[DFT-r2SCAN] Ir7Ga (Fm-3m), Zn substituting for Ga, 1 in 4: lattice constant a = 7.680 Å, mean distance from the doped site to its 12 nearest neighbours = 2.719 Å, change in volume per atom = -0.116 %
[DFT-HSE06] Zr3Au2Zn4 (No. 12), (001) slab, 14.0 Å thick: density of states within about 0.2 eV of the Fermi level = 0.537 states/eV per atom
[DFT (LDA)] ZrVSe4 (No. 10), nanosheet, 1 layer thick: work function = 5.68 eV
[DFT-r2SCAN] Cd6SSe5 (No. 65), neutral V_Cd center (site 2 of 4), 24-atom host supercell, chemical potentials taken from the elemental phases: defect formation energy = 2.78 eV